LAK ΔSCF on r²SCAN geometries predicts that an O atom (neighbours Ga at 1.81 Å (which has 4 O), Zn at 1.97 Å (5 O), In at 2.10 Å (5 O); 3.6 Å from the defect) at interstitial H (charge -1; as H on metal; nearest metals Ga at 1.6 Å, Zn at 1.7 Å, In at 2.9 Å, Zn at 3.0 Å and Zn at 3.5 Å) in amorphous InGaZnO4 (remark: not checked against measurements; a learned potential made the glass; usually not the lowest form at this charge; includes a lasting rearrangement of the glass; without the cell's charged background, about 0.2 eV higher per unit of positive charge) has a ΔBE(O 1s) relative to the O mean in the defect-free film of -0.18 eV.